Simulation summary

When the elementary step HCOOH* + * → HCOO* + H* on Co(0001) is calculated with RPBE//rev-vdW-DF2, the forward barrier E$_{a}$,fwd, referenced to the adsorbed reactant is 0.47 eV and the transition-state level on the energy profile, with the gas-phase reactant as zero is 0.43 eV.

We ran RPBE//rev-vdW-DF2 on the reaction CH$_{3}$CH$_{2}$CH$_{2}$CH(a) → CH$_{3}$CH$_{2}$CH$_{2}$C(a) + H(a) on Al-terminated γ-TiAl(110) and found that its forward barrier E$_{a}$,fwd, referenced to the adsorbed reactant is 0.47 eV.

We ran rev-vdW-DF2 on the surface reaction Si$_{3}$H$_{8}$_ads → SiH$_{3}$SiHSiH$_{3}$_ads + H_ads on C54-type TiSi$_{2}$(131) terminated by both Si and Ti atoms (axis convention a < b < c) (remark: this method missed its lab check; it probably has a faster way to split) and found that its forward barrier E$_{a}$,fwd, referenced to the adsorbed reactant is 0.12 eV and its transition-state level on the energy profile, with the gas-phase reactant as zero is -2.11 eV.

When the reaction Hacac* → acac* + H* on Ru(10-11) (Hacac: acetylacetone (enol), acac: acetylacetonate) is calculated with RPBE//rev-vdW-DF2, the forward barrier E$_{a}$,fwd, referenced to the adsorbed reactant is 0.76 eV and the transition-state level on the energy profile, with the gas-phase reactant as zero is 0.59 eV.

When the reaction cyclo[C(CHCH)CCHCHCH]* → cyclo[C(CHC)CCHCHCH]* + H* on Rh(211) is calculated with rev-vdW-DF2 (remark: this method missed its lab check), the forward barrier E$_{a}$,fwd, referenced to the adsorbed reactant is 0.60 eV.

When the reaction Ti(N(CH3)2)2* → Ti(N(CH3)2)* + N(CH3)2* on N/Ti-terminated TiN(100) is calculated with r²SCAN+rVV10//rev-vdW-DF2 (remark: the same calculation in rev-vdW-DF2 missed its lab check), the forward barrier E$_{a}$,fwd, referenced to the adsorbed reactant is 2.11 eV.

When the reaction WOI4* → WOI3* + I* on Si-terminated tetragonal WSi2(112) is calculated with optB88-vdW//rev-vdW-DF2 (remark: the same calculation in rev-vdW-DF2 missed its lab check; the surface itself rearranges), the forward barrier E$_{a}$,fwd, referenced to the adsorbed reactant is 0.14 eV and the transition-state level on the energy profile, with the gas-phase reactant as zero is -3.49 eV.

We ran rev-vdW-DF2 on the elementary step CHNH$_{2}$* + * → CNH$_{2}$* + H* on Mo(110) (remark: this method missed its lab check) and found that its forward barrier E$_{a}$,fwd, referenced to the adsorbed reactant is 0.34 eV.

We ran RPBE//rev-vdW-DF2 on CHNH* decomposition to CH* and NH* over the Si-terminated (210) facet of TiSi (lattice parameters ordered b < c < a) and found that its forward barrier E$_{a}$,fwd, referenced to the adsorbed reactant is 0.98 eV.

We ran RPBE//rev-vdW-DF2 on the reaction Al(CH3CH(CH2)CH3)(iPr-amd)* → Al(iPr-amd)* + CH3CH(CH2)CH3* on Al/Co-terminated CoAl(110) (iPr-amd: N,N'-diisopropylacetamidinate) (remark: the top lies below the separated reactants or products) and found that its forward barrier E$_{a}$,fwd, referenced to the adsorbed reactant is -0.12 eV.

When CH$_{3}$CHCH$_{2}$(ads) → CH$_{3}$CHCH(ads) + H(ads) on ε-TaN(10-11) (N termination) is calculated with RPBE//rev-vdW-DF2, the forward barrier E$_{a}$,fwd, referenced to the adsorbed reactant is 0.52 eV and the transition-state level on the energy profile, with the gas-phase reactant as zero is -0.43 eV.

We ran optB88-vdW//rev-vdW-DF2 on the reaction Al(Me-amd)(CH3)* → Al(Me-amd)* + CH3* on Ni(111) (Me-amd: N,N'-dimethylacetamidinate) (remark: the same calculation in rev-vdW-DF2 missed its lab check) and found that its forward barrier E$_{a}$,fwd, referenced to the adsorbed reactant is 0.42 eV.

We ran rev-vdW-DF2 on the elementary step CHNH* + * → CNH* + H* on Ir(111) (remark: this method missed its lab check) and found that its forward barrier E$_{a}$,fwd, referenced to the adsorbed reactant is 0.95 eV.

We ran RPBE//rev-vdW-DF2 on surface decomposition of SiFI₃* to SiI₃* + F* on the Si termination of CoSi₂(111) (remark: a lower path, on which other bonds change too, may exist; only an estimate, as no saddle converged; further bonds break past the saddle; the reactant is unbound in this method, so this means little) and found that its forward barrier E$_{a}$,fwd, referenced to the adsorbed reactant is 1.37 eV.

When cleavage of hydrogen from surface-bound CH$_{3}$CHCH, with CH$_{3}$CCH and H both staying adsorbed, on RuAl(100) terminated by aluminum is calculated with rev-vdW-DF2 (remark: this method missed its lab check), the forward barrier E$_{a}$,fwd, referenced to the adsorbed reactant is 1.06 eV.

We ran RPBE//rev-vdW-DF2 on the reaction Ir(cyclo[CH2CH2CHCHCH2CHCHCH])(EtCp)* → Ir(EtCp)* + cyclo[CH2CH2CHCHCH2CHCHCH]* on Al/Ir-terminated IrAl(110) and found that its forward barrier E$_{a}$,fwd, referenced to the adsorbed reactant is 0.41 eV.

We ran RPBE//rev-vdW-DF2 on the SiCl$_{2}$OH* ⟶ SiClOH* + Cl* dissociation on the mixed Ru/Si-terminated (110) facet of RuSi (CsCl type) and found that its forward barrier E$_{a}$,fwd, referenced to the adsorbed reactant is 0.67 eV.

We ran optB88-vdW//rev-vdW-DF2 on CNH(ads) → NH(ads) + C(ads) on Si-terminated Mo$_{3}$Si(110) (remark: the same calculation in rev-vdW-DF2 missed its lab check) and found that its forward barrier E$_{a}$,fwd, referenced to the adsorbed reactant is 1.18 eV.

We ran optB88-vdW//rev-vdW-DF2 on the elementary step CHOH* + * → HCO* + H* on W(110) (remark: the same calculation in rev-vdW-DF2 missed its lab check) and found that its forward barrier E$_{a}$,fwd, referenced to the adsorbed reactant is 0.65 eV.

We ran RPBE//rev-vdW-DF2 on the elementary step CH$_{2}$C* → CHC* + H* at the Si/Ti-terminated (0001) surface of Ti$_{5}$Si$_{3}$ (remark: its magnetic state may differ from rev-vdW-DF2's; the program warned about an electronic state) and found that its forward barrier E$_{a}$,fwd, referenced to the adsorbed reactant is 0.35 eV.

When the reaction C2H5* → CH3CH* + H* on Ni/Si-terminated NiSi(111) is calculated with optB88-vdW//rev-vdW-DF2 (remark: the same calculation in rev-vdW-DF2 missed its lab check; the barrier may be too low, as DFT didn't follow the whole path), the forward barrier E$_{a}$,fwd, referenced to the adsorbed reactant is 1.45 eV.

When the reaction C2H2* → CHC* + H* on Al/Ni-terminated NiAl(110) is calculated with rev-vdW-DF2 (remark: this method missed its lab check), the forward barrier E$_{a}$,fwd, referenced to the adsorbed reactant is 1.43 eV and the transition-state level on the energy profile, with the gas-phase reactant as zero is -0.72 eV.

When cleavage of hydrogen from surface-bound CHCHNH$_{2}$, with CHCHNH and H both staying adsorbed, on NiSi$_{2}$(111) terminated by silicon is calculated with RPBE//rev-vdW-DF2, the forward barrier E$_{a}$,fwd, referenced to the adsorbed reactant is 0.92 eV.

We ran optB88-vdW//rev-vdW-DF2 on the SiFI₂* → SiI₂* + F* step on the Si-terminated IrSi(011) slab (axes b < a < c) (remark: the same calculation in rev-vdW-DF2 missed its lab check) and found that its forward barrier E$_{a}$,fwd, referenced to the adsorbed reactant is 0.46 eV.